First-principles data

PBEsol+DMFT run on ZnRhF6 (P-3) finished: long-time d-shell moment in the paramagnet (maximum over sites) = 0.042 Bohr magnetons, maximum instantaneous local moment of a d shell = 0.941 Bohr magnetons, QP mass enhancement = 1.002